Calculated properties

| Compound | Symmetry | Case | Method | Remark | Surface formation energy [J/m^2] |
|---|---|---|---|---|---|
| tetragonal Ti4NiGe3 | I4/mcm, tetragonal | (101)-oriented surface, 11.0 Å slab | HISS | doubtful: it includes the strain energy of another functional's geometry | 1.75 |